gold magnesium germanide Au4MgGe in No. 187; PBE; density of states within about 0.2 eV of the Fermi level: 0.355 states/eV per atom
tetragonal BaFe2As2 in I4/mmm, -2.25% biaxial strain in the (110) plane; LDA (remark: doubtful); density of states within about 0.2 eV of the Fermi level: 0.628 states/eV per atom
InBSb2 in No. 156, -1.6% (11-20) biaxial strain; PBEsol (remark: doubtful: the k-mesh, or the interpolation on it, may be too coarse); density of states within about 0.2 eV of the Fermi level: 0.260 states/eV per atom
intermetallic Li2MgPb in No. 225, constrained to the Li2CdPb lattice; LDA; density of states within about 0.2 eV of the Fermi level: 0.224 states/eV per atom; mean Fermi velocity: 8.882 10⁵ m/s; shear modulus (Hill average): 24.70 GPa; Young's modulus (Hill average): 61.50 GPa; elastic constant C11: 51.84 GPa; elastic constant C12: 34.42 GPa
Zn3STe2 in No. 164; WC; density of states within about 0.2 eV of the Fermi level: 0.312 states/eV per atom
intermetallic Eu2HgBi in No. 225; PBE (remark: doubtful); density of states within about 0.2 eV of the Fermi level: 0.890 states/eV per atom; spin polarisation near the Fermi level: 56.31 %
SiTi in I-4m2; PBE; density of states within about 0.2 eV of the Fermi level: 0.407 states/eV per atom
cubic tantalum monocarbide; PBE; density of states within about 0.2 eV of the Fermi level: 0.321 states/eV per atom; mean Fermi velocity: 9.487 10⁵ m/s
double perovskite strontium copper tungstate, +3% [100] uniaxial strain; PBE (remark: doubtful); density of states within about 0.2 eV of the Fermi level: 0.166 states/eV per atom; energy relative to the unstrained cell: 4.075 meV/atom
Pt2Si (diplatinum silicide) in No. 139, +1.2% (110) biaxial strain; LDA+SOC; density of states within about 0.2 eV of the Fermi level: 0.254 states/eV per atom; mean Fermi velocity: 9.764 10⁵ m/s
WTiCAl in R3m; optB86b-vdW; density of states within about 0.2 eV of the Fermi level: 0.607 states/eV per atom; mean Fermi velocity: 3.245 10⁵ m/s
ordered W0.5Mo0.5 in No. 65, +1% (001) biaxial strain; PBEsol (remark: doubtful: the k-mesh, or the interpolation on it, may be too coarse); density of states within about 0.2 eV of the Fermi level: 0.542 states/eV per atom
CoO in P63/mmc, on the lattice of FeO; PBEsol; density of states within about 0.2 eV of the Fermi level: 1.200 states/eV per atom; mean Fermi velocity: 1.537 10⁵ m/s; largest spin moment on one atom: 2.344 μB [experiment: unstrained CoO (Fm-3m): ordered moment 3.8 μB (for Co, bulk)]
copper zirconium phosphide Cu2ZrP2 in No. 164, -2.4% [0001] uniaxial strain; PBEsol+SOC; density of states within about 0.2 eV of the Fermi level: 0.133 states/eV per atom
Si3GeSn2 in No. 44, -0.8% [001] uniaxial strain; PBEsol; density of states within about 0.2 eV of the Fermi level: 0.086 states/eV per atom; energy relative to the unstrained cell: 0.366 meV/atom; uniaxial stress, positive in tension: -0.603 GPa
GeHgSTe in P4/mmm; PBE; density of states within about 0.2 eV of the Fermi level: 0.256 states/eV per atom
TaMoSe3Te in No. 156; PBE; density of states within about 0.2 eV of the Fermi level: 0.584 states/eV per atom
ordered Ta0.4Nb0.6N in No. 187, -2.25% (0001) biaxial strain; PW91 (remark: doubtful); density of states within about 0.2 eV of the Fermi level: 0.061 states/eV per atom
Ti4C3N in No. 221; r2SCAN+rVV10; density of states within about 0.2 eV of the Fermi level: 0.198 states/eV per atom
Si2CGe in Pmn21, +0.75% biaxial strain in the (001) plane; GFN1-xTB (tight binding); density of states within about 0.2 eV of the Fermi level: 0.053 states/eV per atom; energy relative to the unstrained cell: 1.002 meV/atom; mean in-plane stress, positive in tension: 1.353 GPa
intermetallic W3Ni2 in No. 71, constrained to the Fe3Ni2 lattice; WC; density of states within about 0.2 eV of the Fermi level: 0.726 states/eV per atom
monoclinic barium bismuth oxide in No. 12, +1.2% (010) biaxial strain; PBEsol; density of states within about 0.2 eV of the Fermi level: 0.036 states/eV per atom; energy relative to the unstrained cell: 2.819 meV/atom; mean in-plane stress, positive in tension: 2.473 GPa
Ta2Nb2C2TeS in No. 25, +3% [010] uniaxial strain; RPBE; density of states within about 0.2 eV of the Fermi level: 0.381 states/eV per atom; uniaxial stress, positive in tension: 8.203 GPa
intermetallic MgCu2 in No. 139, +3% [100] uniaxial strain; WC; density of states within about 0.2 eV of the Fermi level: 0.309 states/eV per atom; mean Fermi velocity: 10.61 10⁵ m/s; uniaxial stress, positive in tension: 0.313 GPa